Simulation summary

Fe3GaSi2 in P6/mmm, -1.6% biaxial strain in the (0001) plane by hybrid DFT (HSE06) → calculated bandgap 0.00 eV
Sr4Au2N in I4/mmm by r2SCAN+SOC → calculated bandgap 0.00 eV